Calculated properties

3C-SiC (F-43m) was studied in revTPSS (remark: doubtful: it includes the strain energy of another functional's geometry), where its energy relative to the R3m structure equals 0.82 meV/atom.